V$_{4}$Cr$_{3}$Ir [P4/mmm]
functional: r2SCAN
unscreened free-carrier plasma energy ħω_p: 3.92 eV
lowest plasmon energy ħω_pl: 10.64 eV
solar absorptivity of the opaque material: 41 %
VLT (10 nm film): 11 %
hyperbolic spectral bandwidth Δ(ħω): 0.00 eV
mean interband ε″ (800–2500 nm): 34

Ta$_{7}$Mn$_{6}$ [R-3m]
functional: r2SCAN
occupation n_5d per Ta atom: 4.1
mean energy of the filled tantalum 5d states measured from the Fermi level: -2.11 eV
occupation n_3d per Mn atom: 5.7
mean energy of the filled manganese 3d states measured from the Fermi level: -2.34 eV